r2SCAN gives Ga4LaSr2 (Immm, No. 71) a Re ε_r at 633 nm wavelength of 2.3 and an imaginary permittivity ε″ at 633 nm of 16.